Calculated properties

According to r2SCAN shifted to the HSE06 gap, Y2Ru2O7 pyrochlore has a n(0) of 2.56, a high-frequency dielectric constant ε_∞ of 6.57, a real part of the complex refractive index at 589 nm of 2.88, a photon energy at which the direct absorption coefficient reaches 1 μm⁻¹ of 1.86 eV, a computed excess of the optical onset over the energy gap of 0.28 eV and a photon energy at which the direct absorption coefficient reaches 10 μm⁻¹ of 2.04 eV.
According to r2SCAN+rVV10, orthorhombic C6H8NNaO5 (#46) has a valence-band separation E_v1 − E_v2 of 0.18 eV.
At the r²SCAN level, orthorhombic LaScNi2Al4 (#38) shows a cell volume per atom of 17.8 Å^3/atom.
At the r²SCAN level, Ag4BrF3 (Cmmm) shows a main component V_zz of the EFG tensor at Br of -6.64 ×10²¹ V/m², a η of the EFG at Br of 0.26, a magnitude of e²qQ/h at the Br site of 49.6 MHz and a frequency of the uppermost Br NQR line of 25.1 MHz.